First-principles data

Within DFT (LDA), Cl3 O1 P1 [Pmn2$_{1}$] (remark: doubtful) is found to have a hole effective mass m$_{h}$* harmonically averaged over directions of 2.800 mₑ.
Within DFT (r2SCAN), ZrPtPb [F-43m] is found to have a hole effective mass m$_{h}$* harmonically averaged over directions of 0.316 mₑ, a Hill shear modulus of 58.42 GPa, a Hill-averaged Young's modulus of 153.0 GPa, a c$_{11}$ of 202.4 GPa, a c$_{12}$ of 99.84 GPa and a c$_{44}$ of 63.73 GPa.
Within TASK, Br4 Hg1 In1 [P-1] is found to have a hole effective mass m$_{h}$* harmonically averaged over directions of 1.404 mₑ.
Within WC, Cd1 F6 Si1 [R-3] (remark: doubtful) is found to have a hole effective mass m$_{h}$* harmonically averaged over directions of 2.598 mₑ.
Within rev-vdW-DF2, C3IN [P21/m] (on the lattice of C3BrN) (remark: doubtful) is found to have a hole effective mass m$_{h}$* harmonically averaged over directions of 1.446 mₑ.
Within DFT (r2SCAN), a nanosheet of ordered PbSe$_{0.5}$Te$_{0.5}$ is found to have a hole effective mass m$_{h}$* harmonically averaged over directions of 0.141 mₑ.
Cl2 Cr1 F1 [Immm] (+1% isotropic strain within the (001) plane) was studied in vdW-DF-C09 (remark: doubtful), where its hole effective mass m$_{h}$* harmonically averaged over directions equals 2.639 mₑ.
Ag2 Be1 S4 Sn1 [I-42m] was studied in vdW-DF3-opt2 (remark: doubtful: the gap is so narrow that the bands may be inverted), where its hole effective mass m$_{h}$* harmonically averaged over directions equals 0.177 mₑ.
Within DFT (r2SCAN), HgBe4Se2Te3 [R3m] is found to have a hole effective mass m$_{h}$* harmonically averaged over directions of 0.356 mₑ.
Within LDA+U, Li$_{2}$MoO$_{4}$ (dilithium molybdate) [Fd-3m] (remark: doubtful) is found to have a hole effective mass m$_{h}$* harmonically averaged over directions of 1.671 mₑ.
Within DFT (LDA), As1 I1 Te1 [C2] is found to have a hole effective mass m$_{h}$* harmonically averaged over directions of 0.608 mₑ.
Within DFT-PBEsol, C2 Ga1 K1 O6 [R-3] (remark: doubtful) is found to have a hole effective mass m$_{h}$* harmonically averaged over directions of 4.090 mₑ.
C9H11ClN2O [P-1] was studied in HISS (remark: doubtful), where its hole effective mass m$_{h}$* harmonically averaged over directions equals 1.756 mₑ.
Within HSE06+D3(BJ), C6H2B2Cl2Se4 [P-1] (-3% biaxial strain in the (001) plane, other dimensions held) (remark: doubtful) is found to have a hole effective mass m$_{h}$* harmonically averaged over directions of 2.147 mₑ.
Ca3 O14 Sc3 Sn2 Ta1 [P321] (P = 12 GPa) was studied in DFT (r2SCAN), where its hole effective mass m$_{h}$* harmonically averaged over directions equals 1.691 mₑ.
Within HSE06+D3(BJ), O1 S2 Y2 [P4/nmm] (remark: doubtful) is found to have a hole effective mass m$_{h}$* harmonically averaged over directions of 0.910 mₑ.
Within mBJ, ferroelectric orthorhombic zirconium dioxide (+1.5% shear, axes [010] and [100]) is found to have a hole effective mass m$_{h}$* harmonically averaged over directions of 2.173 mₑ.
Within HLE16, BN (boron nitride) [P-6m2] (uniaxial strain ∥ [1-100]: +1%) (remark: doubtful) is found to have a hole effective mass m$_{h}$* harmonically averaged over directions of 1.190 mₑ.
Within HLE16, RbKSrCr2O8 [R3m] (+3% biaxial strain in the (0001) plane) (remark: doubtful) is found to have a hole effective mass m$_{h}$* harmonically averaged over directions of 5.023 mₑ.
WMoTe4 [Cmm2] was studied in rMS-RPBEl (remark: doubtful), where its hole effective mass m$_{h}$* harmonically averaged over directions equals 0.712 mₑ.
Within DFT-PBEsol, Ge3 O8 Pb1 [C2/m] (uniaxial strain ∥ [010]: -0.8%) is found to have a hole effective mass m$_{h}$* harmonically averaged over directions of 1.530 mₑ, an E$_{strain}$ of 0.713 meV/atom and a σ (uniaxial, tension positive) of -2.588 GPa.
Within DFT (LDA), Mg1 O6 Sn5 [P4mm] (P = 1.5 GPa) is found to have a hole effective mass m$_{h}$* harmonically averaged over directions of 1.430 mₑ.
Within rVV10, C$_{4}$H$_{12}$F$_{4}$O$_{2}$Se$_{2}$Sn$_{2}$ [P-1] (P = 1.5 GPa) is found to have a hole effective mass m$_{h}$* harmonically averaged over directions of 2.139 mₑ.
Within DFT (r2SCAN), Li1 Na1 O6 Te1 Ti1 [R3] is found to have a hole effective mass m$_{h}$* harmonically averaged over directions of 3.700 mₑ and a 50th-percentile optical transition energy of 8.127 eV.
As measured, unstrained ZnS (phase not stated) has a hole mass of 0.57 m_e (average weighted mass). Within DFT (r2SCAN), ZnS (zinc sulphide) [P3m1] (-1.6% isotropic strain within the (11-20) plane) is found to have a hole effective mass m$_{h}$* harmonically averaged over directions of 0.443 mₑ, an E$_{strain}$ of 4.781 meV/atom and a half-trace of the in-plane stress tensor (compression negative) of -2.363 GPa.
wurtzite beryllium selenide was studied in WC, where its hole effective mass m$_{h}$* harmonically averaged over directions equals 0.440 mₑ.
Fe1 K1 Se2 [C2/c] (+0.75% isotropic strain within the (001) plane) was studied in DFT-PBEsol (remark: doubtful: the gap is so narrow that the bands may be inverted), where its hole effective mass m$_{h}$* harmonically averaged over directions equals 0.960 mₑ.
La6 Mo1 O12 [R-3] was studied in r2SCAN+D3(BJ), where its hole effective mass m$_{h}$* harmonically averaged over directions equals 2.774 mₑ.
Within HLE17, MgC$_{2}$ (magnesium acetylide) [P4$_{2}$/mnm] (+3% isotropic strain within the (100) plane) (remark: doubtful) is found to have a hole effective mass m$_{h}$* harmonically averaged over directions of 2.124 mₑ.
Within optPBE-vdW, Ag1 Ca2 Cl6 Li1 [R3] (-1% isotropic strain within the (0001) plane) (remark: doubtful) is found to have a hole effective mass m$_{h}$* harmonically averaged over directions of 3.874 mₑ.
Cu2SiSe3 [P21/c] was studied in DFT (r2SCAN), where its hole effective mass m$_{h}$* harmonically averaged over directions equals 1.156 mₑ.
I2Br [C2] (-0.5% uniaxial strain along [100]) was studied in SOGGA (remark: doubtful), where its hole effective mass m$_{h}$* harmonically averaged over directions equals 0.965 mₑ.